Simulation summary

the aqueous cleavage of the V-O bond of VO(OH)2-OVO(OH)2 (a cluster model of V2O5) by HF2⁻, 3 further explicit waters, etchant at 1 mol/L, a path on which the metal first binds the new group
functional: ωB97M-V/SMD//B3LYP-D4
remark: this method missed its lab check; includes the metal's uptake of water; the metal may hold too few waters; forms with a further bridge, which can be much lower, were left out
electronic energy of the third intermediate relative to the separated reactants (with the bond whole and a new group other than water on the metal): -71.5 kJ/mol
electronic energy of the fourth transition state relative to the separated reactants (V-O breaks): -73.8 kJ/mol